formula & space group & method & formation energy [eV/atom] \\
\hline
barium hexaferrite & P63/mmc & r2SCAN+U & -1.81 \\
MoPt3P5 & Pca21 & r2SCAN+rVV10 & -0.60 \\
HfMnZn2 & P-3m1 & r²SCAN & -0.21 \\
Li6Tc3N6HF2 & P63/mcm & r²SCAN & -1.14 \\
Sc48AgZn7Ga8C16 & Fm-3m & r²SCAN & -0.64 \\
Ag2IrWO6 & C2 & r²SCAN & -1.13 \\
MgCuZn3 & P-3m1 & r²SCAN & -0.12 \\
Cr2InAs3 & P1 & r2SCAN+rVV10 & -0.22 \\